{"formula": "monoclinic zirconia", "sg": "P2₁/c", "case": "substitutional Ir impurity at the Zr site, charge +2, spin 3/2, about C1 symmetry, nucleus: Ir with 6 O at 1.87 to 2.01 Å, part of the defect and with the most spin", "xc": "DD-PBE0 on HSE06 geometries", "remark": "transition-metal guests' couplings missed their lab check; much of the isotropic part may be the PAW potential's error; the PAW potential made test molecules' isotropic parts too large; the orbital term is left out, and may be large; the isotropic part lacks core polarization", "¹⁹³Ir isotropic hyperfine coupling constant A_iso [MHz]": -72.1}
{"formula": "rutile titanium dioxide", "case": "substitutional Ir impurity at the Ti site, charge +3, spin 1, about D2h symmetry, nucleus: Ir with 6 O at 1.88 to 1.89 Å, part of the defect and with the most spin", "xc": "PBEsol on HSE06 geometries", "remark": "transition-metal guests' couplings missed their lab check; the ground state is unsure; much of the isotropic part may be the PAW potential's error; the PAW potential made test molecules' isotropic parts too large; the orbital term is left out, and may be large; the isotropic part lacks core polarization", "¹⁹³Ir isotropic hyperfine coupling constant A_iso [MHz]": -46.3}
{"formula": "IGZO", "sg": "P2/m", "case": "substitutional Ir impurity at the Ga site, Ga and Zn ordered in rows, charge 0, spin 1, about Cs symmetry, nucleus: Ir with 5 O at 2.02 to 2.10 Å, part of the defect and with the most spin", "xc": "HSE06", "remark": "transition-metal guests' couplings missed their lab check; much of the isotropic part may be the PAW potential's error; the PAW potential made test molecules' isotropic parts too large; the orbital term is left out, and may be large; the isotropic part lacks core polarization; in a test radical the isotropic part was over 25% off the all-electron value", "¹⁹³Ir isotropic hyperfine coupling constant A_iso [MHz]": -56.8}